| formula | symmetry | system | theory | result |
|---|---|---|---|---|
| β-Ga2O3 | C2/m | holes | HSE06 + SOC | S at carrier concentration 1e+18 cm⁻³ and T = 900 K 846 μV/K; S at carrier concentration 1e+19 cm⁻³ and T = 900 K 648 μV/K; S at carrier concentration 1e+20 cm⁻³ and T = 900 K 449 μV/K; S at carrier concentration 1e+21 cm⁻³ and T = 900 K 251 μV/K |
| cubic BaSnO3 | Pm-3m | holes | HSE06 + SOC | S at carrier concentration 1e+18 cm⁻³ and T = 900 K 862 μV/K; S at carrier concentration 1e+19 cm⁻³ and T = 900 K 664 μV/K; S at carrier concentration 1e+20 cm⁻³ and T = 900 K 466 μV/K; S at carrier concentration 1e+21 cm⁻³ and T = 900 K 271 μV/K |
| CrMg₂SrN₄ | #31 | mobile holes (h⁺) | r2SCAN + SOC | S at carrier concentration 1e+18 cm⁻³ and T = 900 K 810 μV/K; S at carrier concentration 1e+19 cm⁻³ and T = 900 K 611 μV/K; S at carrier concentration 1e+20 cm⁻³ and T = 900 K 414 μV/K; S at carrier concentration 1e+21 cm⁻³ and T = 900 K 224 μV/K |
| zirconium pentatelluride (ZrTe₅) | #8 | electrons in the conduction band | HSE06 + SOC | S at carrier concentration 1e+18 cm⁻³ and T = 900 K 11 μV/K; S at carrier concentration 1e+19 cm⁻³ and T = 900 K -129 μV/K; S at carrier concentration 1e+20 cm⁻³ and T = 900 K -242 μV/K; S at carrier concentration 1e+21 cm⁻³ and T = 900 K -104 μV/K |
| SnCaTeO₆ | #149 | electrons in the conduction band | r2SCAN + SOC | S at carrier concentration 1e+18 cm⁻³ and T = 900 K -532 μV/K; S at carrier concentration 1e+19 cm⁻³ and T = 900 K -336 μV/K; S at carrier concentration 1e+20 cm⁻³ and T = 900 K -155 μV/K |
| ScAlB₂O₆ | #148 | mobile holes (h⁺) | r2SCAN + SOC | S at carrier concentration 1e+18 cm⁻³ and T = 900 K 885 μV/K; S at carrier concentration 1e+19 cm⁻³ and T = 900 K 687 μV/K; S at carrier concentration 1e+20 cm⁻³ and T = 900 K 489 μV/K; S at carrier concentration 1e+21 cm⁻³ and T = 900 K 295 μV/K |
| Zn₄P₆N₁₂Se | #217 | mobile holes (h⁺) | r2SCAN + SOC | S at carrier concentration 1e+18 cm⁻³ and T = 900 K 857 μV/K; S at carrier concentration 1e+19 cm⁻³ and T = 900 K 658 μV/K; S at carrier concentration 1e+20 cm⁻³ and T = 900 K 460 μV/K; S at carrier concentration 1e+21 cm⁻³ and T = 900 K 262 μV/K |
| C₁₀H₈AgN₃O₂ | #13 | mobile holes (h⁺) | HSE06 + SOC | S at carrier concentration 1e+18 cm⁻³ and T = 900 K 762 μV/K; S at carrier concentration 1e+19 cm⁻³ and T = 900 K 563 μV/K; S at carrier concentration 1e+20 cm⁻³ and T = 900 K 365 μV/K; S at carrier concentration 1e+21 cm⁻³ and T = 900 K 162 μV/K |
| Ag2SnTeS2 | Imm2 | electrons | HSE06 + SOC | S at carrier concentration 1e+18 cm⁻³ and T = 900 K -417 μV/K; S at carrier concentration 1e+19 cm⁻³ and T = 900 K -237 μV/K; S at carrier concentration 1e+20 cm⁻³ and T = 900 K -135 μV/K |
| RhNbSi | #62 | electrons in the conduction band | HSE06 + SOC | S at carrier concentration 1e+18 cm⁻³ and T = 900 K 8 μV/K; S at carrier concentration 1e+19 cm⁻³ and T = 900 K 7 μV/K; S at carrier concentration 1e+20 cm⁻³ and T = 900 K 6 μV/K; S at carrier concentration 1e+21 cm⁻³ and T = 900 K -10 μV/K |
| VTaBaO₆ | #143 | mobile holes (h⁺) | HSE06 + SOC | S at carrier concentration 1e+18 cm⁻³ and T = 900 K 835 μV/K; S at carrier concentration 1e+19 cm⁻³ and T = 900 K 637 μV/K; S at carrier concentration 1e+20 cm⁻³ and T = 900 K 440 μV/K; S at carrier concentration 1e+21 cm⁻³ and T = 900 K 248 μV/K |
| HoWO4Cl | C2/m | electrons | r2SCAN + SOC | S at carrier concentration 1e+18 cm⁻³ and T = 900 K -677 μV/K; S at carrier concentration 1e+19 cm⁻³ and T = 900 K -479 μV/K; S at carrier concentration 1e+20 cm⁻³ and T = 900 K -284 μV/K; S at carrier concentration 1e+21 cm⁻³ and T = 900 K -110 μV/K |